cobalt disilicide (CoSi2) in Fm-3m, fluorite structure, (110)[001] shear, other stress components relaxed by DFT-r2SCAN (remark: past the first instability in r2SCAN) → minimum eigenvalue of the acoustic tensor at 14% shear strain 7.8 GPa
RhAl in Pm-3m, in tension along [111], other stresses relaxed by DFT-r2SCAN → stiffness of the softest long-wavelength acoustic mode at a tensile strain of 10% 55.4 GPa, stiffness of the softest long-wavelength acoustic mode at a tensile strain of 15% 27.8 GPa
silver (Ag) in Fm-3m, (110)[001] shear loading, all other σij = 0 by DFT-r2SCAN → minimum eigenvalue of the acoustic tensor at 14% shear strain 0.2 GPa
SrF2 in Fm-3m, fluorite-type structure, in shear on (111) along [11-2], other stresses relaxed by DFT-r2SCAN (remark: past the first instability in r2SCAN) → minimum eigenvalue of the acoustic tensor at 24.5% shear strain 9.3 GPa, minimum eigenvalue of the acoustic tensor at 28% shear strain 1.6 GPa, minimum eigenvalue of the acoustic tensor at 31.5% shear strain -14.7 GPa
chromium disilicide (CrSi2) in P6222, C40-type, sheared along [1-100] on the (11-21) plane, remaining stresses relaxed to zero by DFT-r2SCAN → minimum eigenvalue of the acoustic tensor at 21% shear strain 18.6 GPa